DFT results

formula & space group & functional & atomic volume [Å³/atom] \\
\hline
orthorhombic SrPb$_2$Sn$_2$ & Cmcm, No. 63 & r²SCAN & 30.6 \\